Bi2Ge3O9 (space group P63/m), +1.5% biaxial strain in the (0001) plane; PBEsol; elastic strain energy: 1.709 meV atom⁻¹; average in-plane stress (tensile positive): 1.445 GPa
orthorhombic lithium pertechnetate (space group Cmcm, No. 63); HSE06; strong-absorption onset (α = 10 μm⁻¹): 5.022 eV; reflectance R at λ = 589 nm: 10.92 %; real refractive index (589 nm): 1.987; k at 589 nm: 0.000; real refractive index (193 nm): 1.285; k at 193 nm: 1.124
V2ZrCo3 (space group P4/mmm); N12 (remark: doubtful: it includes the strain energy of another functional's geometry); E_f: -0.16 eV per atom
monoclinic AsAuO4 (space group C2/c, No. 15); r2SCANh; calculated smallest direct gap: 3.379 eV